Computed values

DD-r²SCAN gives a rhenium-on-aluminum substitution in w-aluminum nitride (spin magnetic moments of 1 and 2 μB in charge states +3 and +2, respectively) a mass-weighted displacement ΔQ between the charge states (+3/+2) of 1.15 amu^½ Å and a largest displacement of an atom between the charge states (+3/+2) of 0.08 Å. r²SCAN+rVV10 on rescaled r²SCAN geometries gives F trapped at a vacancy of C in VC [Fm-3m] (F next to 6 V and 12 C, including the vacancy's formation, F taken from HF with release of H2, removed C referred to the pure element) (remark: not checked against measurements; run without spin, though r2SCAN would give the crystal moments) a solution energy (without zero-point energy) of -0.55 eV and a solution energy (with zero-point energy from r2SCAN) of -0.62 eV.